| formula | symmetry | case | theory | result |
|---|---|---|---|---|
| PbLa3I3 | I4132 | (211) surface, ending in I (out of PbLa3I3) over half a plane of La4I4, PbLa3I2 (out of PbLa3I3) and Pb2La2I2 | r2SCAN+rVV10 | out-of-plane displacement of outer iodine atoms (positive away from the slab centre) -0.03 Å |
| (100) Mg₃PdGa₃ surface | C2/m, monoclinic | Mg termination above Ga | r2SCAN meta-GGA | out-of-plane displacement of outer magnesium atoms (positive away from the slab centre) -0.36 Å |
| (001) LuPd₂Si₂ surface | I4/mmm, tetragonal | a half-occupied layer of Lu termination above Si | r2SCAN meta-GGA | out-of-plane displacement of outer lutetium atoms (positive away from the slab centre) -0.37 Å |
| ZrVAl | Imma | (001) surface, ending in half a plane of V over Zr | r2SCAN meta-GGA | out-of-plane displacement of outer vanadium atoms (positive away from the slab centre) -0.16 Å |
| BaNi(SO4)2 | C2/m | (100) surface, ending in O over O | r2SCAN+U | out-of-plane displacement of outer oxygen atoms (positive away from the slab centre) 0.04 Å |
| Ba2YAg5S6 | C2/m | (010) surface, ending in Ba2YAg5S6 over Ba2YAg5S6 | r2SCAN meta-GGA | out-of-plane displacement of outer barium atoms (positive away from the slab centre) -0.10 Å; out-of-plane displacement of outer yttrium atoms (positive away from the slab centre) -0.49 Å |
| (101) Nb₅Si₃ surface | I4/mcm, tetragonal | a half-occupied layer of Si termination above Nb | r2SCAN meta-GGA | out-of-plane displacement of outer silicon atoms (positive away from the slab centre) -0.24 Å |
| orthorhombic MgGeN2 | Pna21 | (010) surface, ending in N over MgGe | r2SCAN meta-GGA | out-of-plane displacement of outer nitrogen atoms (positive away from the slab centre) 0.01 Å |
| (101̄0) Hf₂S surface | P3̄m1, trigonal | a half-occupied layer of S termination above Hf | r2SCAN meta-GGA | out-of-plane displacement of outer sulfur atoms (positive away from the slab centre) 0.13 Å |
| (210) tetragonal TiSnO₃ surface | - | a half-occupied layer of SnO termination above TiO₂ | r2SCAN meta-GGA | out-of-plane displacement of outer tin atoms (positive away from the slab centre) -0.15 Å; out-of-plane displacement of outer oxygen atoms (positive away from the slab centre) 0.14 Å |
| (111) cubic Laves phase NbCr₂ surface | - | a half-occupied layer of Cr termination above Nb | r2SCAN meta-GGA | out-of-plane displacement of outer chromium atoms (positive away from the slab centre) -0.34 Å |
| LiMnFeF6 | P321 | (10-10) surface, ending in half a plane of F over half a plane of F and F | r2SCAN+U | out-of-plane displacement of outer fluorine atoms (positive away from the slab centre) -0.52 Å |
| (100) YOF surface | Pnma, orthorhombic | F termination above Y | r2SCAN meta-GGA | out-of-plane displacement of outer fluorine atoms (positive away from the slab centre) -0.06 Å |
| (100) Pd₃Ga₇ surface | Im3̄m, cubic | a half-occupied layer of Ga termination above PdGa₄ | r2SCAN meta-GGA | out-of-plane displacement of outer gallium atoms (positive away from the slab centre) -0.26 Å |
| (11̄1) C₃₀H₂₈CuN₈O₆S₂ surface | P1̄, triclinic | H (out of C₂H₂) termination above H (out of CH), O, a half-occupied layer of C₄H₆, H, C (out of CH), H, H₂N, C₂H (out of C₂H₂) and C | r2SCAN+rVV10 | out-of-plane displacement of outer hydrogen atoms (positive away from the slab centre) 0.13 Å |
| (100) Mo₂RuB₂ surface | Pnnm, orthorhombic | Mo termination above RuB₂ | r2SCAN meta-GGA | out-of-plane displacement of outer molybdenum atoms (positive away from the slab centre) -0.14 Å |